DFT results

Crystal & Theory & Nearest-neighbor Os distance at the step foot [angstrom] & Bader net atomic charge at the bottom of the step [e] & Absolute Hirshfeld spin magnetic moment at the base of the step [μB] \\
\hline
single Zr atom adsorbed at an A-type, square-microfaceted step of Os(0001) & r2SCAN+rVV10 & 2.67 & 1.47 & 0.00 \\